{"formula": "Cr₃Au", "sg": "#65", "xc": "hybrid DFT (HSE06)", "remark": "not the ground state; doubtful", "density of states within about 0.2 eV of the Fermi level [states/eV per atom]": 0.559, "mean Fermi velocity [10⁵ m/s]": 4.786}
{"formula": "HfRhPdZn", "sg": "#119", "xc": "DFT-LDA", "density of states within about 0.2 eV of the Fermi level [states/eV per atom]": 0.321, "mean Fermi velocity [10⁵ m/s]": 6.336}
{"formula": "Mn₆ZnGe", "sg": "#187", "xc": "DFT (PBEsol)", "density of states within about 0.2 eV of the Fermi level [states/eV per atom]": 1.411, "spin polarisation near the Fermi level [%]": 53.30, "largest spin moment on one atom [μB]": 1.162}
{"formula": "Ge₃SiC₆", "sg": "#160", "xc": "vdW-DF-cx", "density of states within about 0.2 eV of the Fermi level [states/eV per atom]": 0.135}